Calculated properties

[rev-vdW-DF2] La₈AsTe₄S₃ in #166, neutral La monovacancy (next to 3 S and 3 Te), cell size N_atoms = 32: density of states within about 0.4 eV of the Fermi level = 0.419 states/eV per atom